Calculated properties

ordered In0.5Ga0.5At3 in C2 by HSE06+D3(BJ) -> formation energy -0.64 eV/atom
CuCoP in F-43m by r2SCAN+rVV10 -> formation energy -0.16 eV/atom
Pd2Si (dipalladium silicide) in Fm-3m by r2SCAN+rVV10 -> formation energy -0.62 eV/atom [experimental value: Pd2Si (P-62m): formation enthalpy = -240 kJ/mol, or -0.828 eV/atom (298 K)]
ordered Cd0.25Zn0.75Se in Pm by r2SCAN meta-GGA -> formation energy -0.81 eV/atom
Sc2CdO4 in R3m by MACE-MPA-0 (machine-learned potential) -> formation energy -2.87 eV/atom
FeRuB2 in Imm2 by MACE-MPA-0 (machine-learned potential) -> formation energy -0.21 eV/atom
Zr4TiNbN6 in P3m1 by SevenNet-0 (machine-learned potential) -> formation energy -1.57 eV/atom
CaBiO2Cl in Cmcm by r2SCAN meta-GGA -> formation energy -2.21 eV/atom
NaF3 in R-3m by r2SCAN meta-GGA -> formation energy -1.45 eV/atom
HfZrGe2O8 in I-4m2 by vdW-DF-cx (remark: doubtful: it includes the strain energy of another functional's geometry) -> formation energy -2.68 eV/atom
In4Al2AsPSb4 in C2 by r2SCAN meta-GGA -> formation energy -0.29 eV/atom
LaPtNiAl in R3m by HSE06 hybrid DFT -> formation energy -0.92 eV/atom
MgY2ScP in P4/mmm by HSE06 hybrid DFT -> formation energy -0.65 eV/atom
ordered Cd0.4Zn0.6O in Cm by MACE-MPA-0 (machine-learned potential) -> formation energy -1.38 eV/atom
Cu2MgSnSSe3 in Cm by MACE-MPA-0 (machine-learned potential) -> formation energy -0.54 eV/atom
NbRe4 in I4/mmm by MS-B86bl -> formation energy 0.11 eV/atom
SiO2 (silicon(IV) oxide) in P1 by N12 (remark: doubtful: it includes the strain energy of another functional's geometry) -> formation energy -2.88 eV/atom [experimental value: SiO2 (alpha quartz, P3121): formation enthalpy = -910.94 kJ/mol]
MnAl2Pd9 in P-3m1 by DFT (PBEsol) -> formation energy -0.48 eV/atom
KAu (potassium auride) in Cmcm by optB88-vdW (remark: doubtful: it includes the strain energy of another functional's geometry) -> formation energy -0.41 eV/atom
Cr8AlIn in P-1 by SCAN (remark: not the ground state; doubtful: it includes the strain energy of another functional's geometry) -> formation energy 0.10 eV/atom
In5PSb4 in Imm2 by r2SCAN meta-GGA -> formation energy -0.25 eV/atom
Cu3Ni in I4/mmm by DFT (PBEsol) -> formation energy 0.01 eV/atom
AuIn2AsTe2 in I-4m2 by BEEF-vdW -> formation energy -0.21 eV/atom
Ag4SnSb in C2/m by PET-OMAD-S (machine-learned potential) -> formation energy 0.05 eV/atom
ZnHg7SSe7 in P3m1 by r2SCAN+SOC -> formation energy -0.33 eV/atom
SrLi2 in P6/mmm by r2SCAN meta-GGA -> formation energy 0.04 eV/atom
Na2LaBiTe3S in Pm by DFT (PBEsol) -> formation energy -1.02 eV/atom
Ag4In3GaO8 in P-3m1 by vdW-DF-C09 (remark: doubtful: it includes the strain energy of another functional's geometry) -> formation energy -1.19 eV/atom
Zn3In in P63/mmc by HSE06 hybrid DFT (remark: doubtful: it includes the strain energy of another functional's geometry) -> formation energy 0.11 eV/atom
ZrHf2NbN4 in P4/mmm by SevenNet-0 (machine-learned potential) -> formation energy -1.57 eV/atom
BeCd2Te3 in P3m1 by MS0 -> formation energy -0.38 eV/atom
CuAg in P-6m2 by BEEF-vdW -> formation energy 0.13 eV/atom